Q: What does r2SCAN+rVV10 give for LaCrCl$_{3}$F$_{3}$ (Fmm2) (remark: doubtful: the cell and its end members may not have kept one structure)?
A: The E$_{mix}$ (ref. LaCrF$_{6}$ and LaCrCl$_{6}$, both Fm$\bar{3}$m) is -8.180 meV/atom.

Task: estimate the optPBE-vdW result for LaCrCl$_{5}$F (I4mm) (remark: doubtful: the cell and its end members may not have kept one structure).
Answer: E$_{mix}$ (ref. LaCrF$_{6}$ and LaCrCl$_{6}$, both Fm$\bar{3}$m) 2.901 meV/atom